crystal  case  theory  remark  log10(k∞,max/s⁻¹) at 200 °C  log10(k∞,max/s⁻¹) at 300 °C  log10(k∞,max/s⁻¹) at 400 °C
the gas-phase reaction SiCl3(NC4H8) → SiCl3 + NC4H8  NC4H8: pyrrolidino  a collision-limit estimate on ωB97M-V//PBE0-D3(BJ)  not checked against measurements  -25.6  -17.7  -12.1
gas-phase reaction Hf(iBu)(NMe2)3 → Hf(NMe2)3 + iBu  -  a collision-limit estimate on r2SCAN-D4//PBE0-D3(BJ)  not checked against measurements  -11.8  -6.2  -2.2
gas-phase reaction ZnMeF → ZnF + Me  -  a collision-limit estimate on CCSD(T)//PBE0-D3(BJ)  not checked against measurements  -18.6  -12.3  -7.8
the gas-phase reaction Li(EtCp) → Li + EtCp  -  a collision-limit estimate on PBE0-D3(BJ)  not checked against measurements  -19.2  -12.8  -8.4
the gas-phase reaction SiCpF3 → SiF3 + Cp  -  a collision-limit estimate on CCSD(T)//PBE0-D3(BJ)  not checked against measurements  -18.5  -11.8  -7.2
gas-phase reaction TiCl3(iPr-amd) → TiCl3 + iPr-amd  iPr-amd: N,N'-diisopropylacetamidinato  a collision-limit estimate on ωB97M(2)//PBE0-D3(BJ)  not checked against measurements  -19.3  -12.4  -7.6
gas-phase reaction W(vinyl)Cl5 → WCl5 + vinyl  -  a collision-limit estimate on PBE0-D3(BJ)  not checked against measurements; spin-orbit coupling is treated only roughly  4.0  6.5  8.3
the gas-phase reaction [GaCl2(NEt2)]2 → 2 GaCl2(NEt2)  -  a collision-limit estimate on PBE0-D3(BJ)  not checked against measurements  -4.4  0.0  3.0
gas-phase reaction Pd(acac)2 → Pd(acac) + acac  acac: acetylacetonato  a collision-limit estimate on r2SCAN-D4//PBE0-D3(BJ)  not checked against measurements  -18.4  -11.3  -6.3
gas-phase reaction SiMe3Br → SiMe3 + Br  -  a collision-limit estimate on ωB97M(2)//PBE0-D3(BJ)  not checked against measurements  -29.9  -21.8  -16.0
gas-phase reaction Rh(iPr-amd)3 → Rh(iPr-amd)2 + iPr-amd  iPr-amd: N,N'-diisopropylacetamidinato  a collision-limit estimate on ωB97M-V//PBE0-D3(BJ)  not checked against measurements  -7.1  -1.7  2.0
gas-phase reaction PtBr3 → PtBr2 + Br  -  a collision-limit estimate on PBE0-D3(BJ)  not checked against measurements; spin-orbit coupling is treated only roughly  -2.5  0.5  2.6
the gas-phase reaction ZnMe(OiPr) → ZnMe + OiPr  -  a collision-limit estimate on r2SCAN-D4//PBE0-D3(BJ)  not checked against measurements  -20.8  -13.9  -9.1
gas-phase reaction [VH4]2 → 2 VH4  -  a collision-limit estimate on PBE0-D3(BJ)  not checked against measurements; a species has a lower, rearranged form  -11.1  -6.1  -2.6
the gas-phase reaction SeHMe → SeMe + H  -  a collision-limit estimate on ωB97M(2)//PBE0-D3(BJ)  not checked against measurements  -18.9  -12.8  -8.5
gas-phase reaction ZrI2 → ZrI + I  -  a collision-limit estimate on r2SCAN-D4//PBE0-D3(BJ)  not checked against measurements; a ground state's spin is unsure; spin-orbit coupling is treated only roughly  -24.8  -17.8  -12.8
gas-phase reaction TeCl(OSiMe3) → TeCl + OSiMe3  -  a collision-limit estimate on r2SCAN-D4//PBE0-D3(BJ)  not checked against measurements; spin-orbit coupling is treated only roughly  -10.5  -5.4  -1.9
the gas-phase reaction CoCp(C2Me2)(CO) → CoCp(CO) + butyne  C2Me2: 2-butyne, butyne: 2-butyne  a collision-limit estimate on r2SCAN-D4//PBE0-D3(BJ)  not checked against measurements  5.6  8.1  9.7
gas-phase reaction SnHEt3 → SnHEt2 + Et  -  a collision-limit estimate on PBE0-D3(BJ)  not checked against measurements  -8.5  -3.5  0.0
gas-phase reaction Co(triaz)2 → Co(triaz) + triaz  triaz: 1,3-diisopropyltriazenido  a collision-limit estimate on PBE0-D3(BJ)  not checked against measurements; a ground state's spin is unsure  -20.9  -13.8  -8.7
gas-phase reaction WCl(OiPr)5 → W(OiPr)5 + Cl  -  a collision-limit estimate on ωB97M-V//PBE0-D3(BJ)  not checked against measurements  -18.5  -12.2  -7.8
gas-phase reaction Ge(allyl)Cl3 → GeCl3 + allyl  -  a collision-limit estimate on PBE0-D3(BJ)  not checked against measurements  -8.5  -3.7  -0.3
the gas-phase reaction RuCl2 → RuCl + Cl  -  a collision-limit estimate on ωB97M-V//PBE0-D3(BJ)  not checked against measurements; spin-orbit coupling is treated only roughly  -26.0  -18.5  -13.3
gas-phase reaction Sr(mmp)2 → Sr(mmp) + mmp  mmp: 1-methoxy-2-methyl-2-propoxo  a collision-limit estimate on r2SCAN-D4//PBE0-D3(BJ)  not checked against measurements  -24.2  -16.4  -10.8
gas-phase reaction CuCl → Cu + Cl  -  a collision-limit estimate on PBE0-D3(BJ)  not checked against measurements  -24.6  -17.8  -12.9
the gas-phase reaction Zr(NMe2)3(dmp) → Zr(NMe2)3 + dmp  dmp: 3-dimethylaminopropyl  a collision-limit estimate on r2SCAN-D4//PBE0-D3(BJ)  not checked against measurements  -12.4  -6.4  -2.3
gas-phase reaction Hf(NEtMe)4 → Hf(NEtMe)3 + NEtMe  -  a collision-limit estimate on ωB97M-V//PBE0-D3(BJ)  not checked against measurements  -23.3  -15.6  -10.3
gas-phase reaction SnF4(NCMe) → SnF4 + MeCN  NCMe: acetonitrile  a collision-limit estimate on PBE0-D3(BJ)  not checked against measurements  9.1  10.5  11.5
gas-phase reaction Mg(vinyl)Cl → MgCl + vinyl  -  a collision-limit estimate on r2SCAN-D4//PBE0-D3(BJ)  not checked against measurements  -11.8  -6.7  -3.1
gas-phase reaction HfMe → Hf + Me  -  a collision-limit estimate on r2SCAN-D4//PBE0-D3(BJ)  not checked against measurements; spin-orbit coupling is treated only roughly  -13.0  -8.0  -4.5
gas-phase reaction SiH3 → SiH2 + H  -  a collision-limit estimate on ωB97M(2)//PBE0-D3(BJ)  not checked against measurements  -15.5  -9.9  -6.1
the gas-phase reaction W(CO)5(N2) → W(CO)4(N2) + CO  -  a collision-limit estimate on CCSD(T)//PBE0-D3(BJ)  not checked against measurements  -1.1  2.4  4.8